Computed values

LiAg, (10-10) film, ~8 Å thick, outermost Li replaced by Zn
functional: PBE
density of states within about 0.2 eV of the Fermi level: 0.445 states/eV per atom

B1 zirconium nitride, (001) slab, slab thickness = 4.6 Å
functional: WC
density of states within about 0.2 eV of the Fermi level: 0.468 states/eV per atom

SnSTe [No. 216], (001) slab, slab thickness = 16.9 Å
functional: PBEsol
density of states within about 0.2 eV of the Fermi level: 0.279 states/eV per atom

TaPtAs2Br2 [No. 6], sheet, 2 ML
functional: PBE+D3(BJ)
density of states within about 0.2 eV of the Fermi level: 0.523 states/eV per atom

MgYRu [No. 63], (010) slab, slab thickness = 4.5 Å
functional: PBE
density of states within about 0.2 eV of the Fermi level: 1.139 states/eV per atom

TiAl2 [No. 65], (010) slab, slab thickness = 12.2 Å
functional: LDA (VWN)
density of states within about 0.2 eV of the Fermi level: 0.489 states/eV per atom

Ta2Nb2BC [No. 164], (10-10) slab, slab thickness = 5.4 Å
functional: LDA
density of states within about 0.2 eV of the Fermi level: 0.761 states/eV per atom

WMo [No. 65], (010) slab, slab thickness = 4.4 Å
functional: vdW-DF
density of states within about 0.2 eV of the Fermi level: 0.979 states/eV per atom

NiSi2 (nickel disilicide) [No. 225], (110) slab, slab thickness = 11.4 Å
functional: r2SCAN
density of states within about 0.2 eV of the Fermi level: 0.225 states/eV per atom

Pt2Al3 [No. 164], (10-10) slab, slab thickness = 3.6 Å
functional: rSCAN
density of states within about 0.2 eV of the Fermi level: 0.557 states/eV per atom

NbW2Si6 [No. 12]
functional: LDA
density of states within about 0.2 eV of the Fermi level: 0.257 states/eV per atom

HfSn2, (0001) film, ~13 Å thick, outermost Sn replaced by Sb
functional: r2SCAN
density of states within about 0.2 eV of the Fermi level: 0.633 states/eV per atom

MnP-type platinum monogermanide [No. 62], (100) slab, slab thickness = 11.6 Å
functional: PBEsol
density of states within about 0.2 eV of the Fermi level: 0.349 states/eV per atom

W4SeTe7 [No. 6], sheet, layer count 1
functional: LDA
density of states within about 0.2 eV of the Fermi level: 0.204 states/eV per atom

Mo5As4 [No. 87], (110) slab, slab thickness = 13.5 Å
functional: r2SCAN
density of states within about 0.2 eV of the Fermi level: 0.510 states/eV per atom

NbVN2 [No. 187], (11-20) slab, slab thickness = 5.7 Å
functional: PBE
density of states within about 0.2 eV of the Fermi level: 0.746 states/eV per atom

C49-titanium disilicide, (001) slab, slab thickness = 7.1 Å
functional: rVV10
density of states within about 0.2 eV of the Fermi level: 0.450 states/eV per atom

CsK [No. 123]
functional: MS2
remark: doubtful: it relaxed to a cell whose proportions differ from the given one's by over 8%
density of states within about 0.2 eV of the Fermi level: 0.982 states/eV per atom
mean Fermi velocity: 5.168 10⁵ m/s

InP, (10-10) film, about 10 Å thick, with As for the outermost P
functional: PBE
remark: doubtful
density of states within about 0.2 eV of the Fermi level: 0.417 states/eV per atom

Pr2O2Se (praseodymium oxyselenide) [No. 164]
functional: PBEsol
density of states within about 0.2 eV of the Fermi level: 2.608 states/eV per atom
spin polarisation near the Fermi level: 100 %
largest spin moment on one atom: 1.825 μB

CoPt2Cu [Pmmm], (110) surface, 4.3 Å film
functional: PBEsol
density of states within about 0.2 eV of the Fermi level: 1.134 states/eV per atom
largest spin moment on one atom: 2.076 μB

VWCN [No. 160]
functional: PBEsol
density of states within about 0.2 eV of the Fermi level: 0.447 states/eV per atom
mean Fermi velocity: 4.572 10⁵ m/s

ReWS4 [Pm]
functional: LDA (VWN)
density of states within about 0.2 eV of the Fermi level: 0.441 states/eV per atom

FeTe2 (iron ditelluride), (010) film, ~9 Å thick, outermost Te replaced by Se
functional: PBEsol
density of states within about 0.2 eV of the Fermi level: 0.778 states/eV per atom
spin polarisation near the Fermi level: -28.80 %
largest spin moment on one atom: 1.238 μB